Computed values

Q: What does r2SCAN+rVV10 with HSE06 band edges give for the iron interstitial (Feᵢ) in In₄AsP₃ (P-43m) (chemically ordered alloy) (remark: a lower state may be missing; less sure for a partly filled d or f shell)?
A: The transition level ε(+/2+) measured from the VBM is 0.51 eV and the transition level ε(+/2+) measured down from the CBM is 0.64 eV.

Task: estimate the r2SCAN+rVV10//rev-vdW-DF2 result for the reaction Ta(CH3)(NH3)Cl2* → Ta(NH3)Cl2* + CH3* on N-terminated ε-TaN(10-11) (remark: the same calculation in rev-vdW-DF2 missed its lab check).
Answer: intrinsic activation energy of the surface step, from the adsorbed reactant 0.63 eV